{"compound": "Rb₂BeO₂", "space_group": "I4/mmm", "method": "PBEsol", "average volume per atom [Å3/atom]": 20.3}
{"compound": "V3Mn2Co", "space_group": "P4/mmm", "method": "PBEsol", "net magnetic moment μ [Bohr magnetons per atom]": 0.26}
{"compound": "SrNbNiAs₂", "space_group": "I4̄m2", "method": "PBEsol", "ΔEf [eV per atom]": -0.69}
{"compound": "Pb3SnS2Se2", "space_group": "Cmmm", "system": "at 4 GPa", "method": "PET-MAD-S 1.6 (machine-learned potential)", "remark": "without LO-TO splitting", "highest-frequency Γ mode without LO–TO splitting [1/cm]": 235}
{"compound": "SrMn2P2", "space_group": "Fmmm", "method": "PBEsol", "theoretical band-gap energy [eV]": 0.00}
{"compound": "CaScS₂", "space_group": "R3̄m", "method": "OFR2", "theoretical band-gap energy [eV]": 0.00}
{"compound": "K₂LiBi", "space_group": "Cmcm", "method": "MACE-MPA-0 (machine-learned potential)", "ΔEf [eV per atom]": -0.40}
{"compound": "InPS3", "space_group": "C2/m", "method": "HSE06+D3(BJ)", "theoretical band-gap energy [eV]": 0.95}